Computed values

[PBEsol ΔSCF on r²SCAN+rVV10 geometries] surface-hydroxylated m-HfO2(-111) (2.3 OH_t and 2.3 OH_br per nm²), surface Hf atom (bonded to 6 O, and to Cl of the adsorbate; 1.5 Å below the adsorbate-free surface's top heavy atom) beside intact adsorbed GeCl4, surface coverage 0.76 nm⁻² (remark: its lab check passed, but had no case like this; its calibration, in a metal, may not carry over; at best metastable, as a reacted form is lower; less sure for a transition metal in a compound): EB(Hf 4f7/2) (adsorbate-free surface E_vac = 0, calibrated to one experimental line) = 21.24 eV